{"compound": "θ-Al2O3", "space_group": "C2/m", "measured": "Al2O3 (α (sapphire), R-3c): band gap = 8.8 eV", "method": "HLE17", "computed minimum direct band gap [eV]": 5.934}
{"compound": "ZnCdMg₂O₄", "space_group": "Pmmm", "method": "SCAN0", "computed minimum direct band gap [eV]": 3.546}
{"compound": "Al₂In₃As₅", "space_group": "I4̄m2", "system": "on the lattice of In3Al2P5", "method": "B3PW91", "computed minimum direct band gap [eV]": 2.021}
{"compound": "Al₂YSc₂N₅", "space_group": "R3̄m", "method": "r2SCAN0", "computed minimum direct band gap [eV]": 3.565}
{"compound": "AlGaCaSe₂S₂", "space_group": "P2₁", "system": "+1.6% biaxial strain in the (010) plane, other dimensions held", "method": "r2SCAN", "computed minimum direct band gap [eV]": 1.802}
{"compound": "SeO2", "space_group": "Aea2", "method": "GW (G₀W₀@HSE06)", "computed minimum direct band gap [eV]": 4.664}
{"compound": "CdSe", "space_group": "P3₁21", "measured": "CdSe (P63mc): band gap = 1.74 eV (300 K)", "method": "HSE06", "remark": "doubtful", "computed minimum direct band gap [eV]": 1.117}
{"compound": "SnO", "space_group": "Pmn2₁", "system": "+2.25% shear strain between [100] and [010]", "measured": "unstrained SnO (P4/nmm): smallest direct gap = 2.27 eV", "method": "GLLB-SC", "computed minimum direct band gap [eV]": 3.091}